DFT results

Within harmonic transition-state theory on r2SCAN+rVV10//rev-vdW-DF2, the elementary step CH3C(C)CHC(C)CH* + O* → CH3C(C)CHC(C)C* + OH* on Ru(0001) (remark: the same calculation in rev-vdW-DF2 missed its lab check on barriers) is found to have a base-10 logarithm of the per-site forward rate constant in s⁻¹ at 200 °C and unit coverages of -5.3, a base-10 logarithm of the per-site forward rate constant in s⁻¹ at 300 °C and unit coverages of -2.1, a base-10 logarithm of the per-site forward rate constant in s⁻¹ at 400 °C and unit coverages of 0.2 and a log10(k_rev/s⁻¹) at 300 °C, per site at unit coverages of 4.2. Within harmonic transition-state theory on r2SCAN+rVV10//rev-vdW-DF2, BHCl* → BH* + Cl* on Mo(110) (remark: the same calculation in rev-vdW-DF2 missed its lab check on barriers) is found to have a log10 k_f(200 °C) in s⁻¹ of 9.6, a log10 k_f(300 °C) in s⁻¹ of 10.1, a log10 k_f(400 °C) in s⁻¹ of 10.5 and a log10(k_rev/s⁻¹) at 300 °C, per site at unit coverages of 2.4.